## ordered Cd0.75Zn0.25S0.75Se0.25 (#156)
PET-OMAD-S+D3(BJ) (machine-learned potential) results
formation energy per atom: -0.6 eV atom⁻¹

## BeMgSn2P4 (I-42m)
PBEsol results
frequency of the lowest Γ-point optical mode (negative values denote imaginary frequencies): 90.01 cm⁻¹

## ordered La3As1.5P0.5 (#8), uniaxial [100] strain of +0.5%
HSE06 results
average volume per atom: 33 Å³ per atom

## Sn3CSi6 (Cm)
LAK results
remark: doubtful: it includes the strain energy of another functional's geometry
formation energy per atom: 0.3 eV atom⁻¹